Calculated properties

[r2SCAN+rVV10] initially bare Ru(10-10), after adsorbing 17.4 F per nm², 0.92 nm² cell (remark: a rebuilt layer, which a real surface needn't reach; from a provisional projection; its electronic state is in doubt; r2SCAN+rVV10's magnetism here may be an artefact): average ICOHP of the F-Ru bonds for added F coordinated to 2 Ru = -2.30 eV, mean fluorine–ruthenium bond order (ICOBI) for added fluorine bound to 2 Ru = 0.27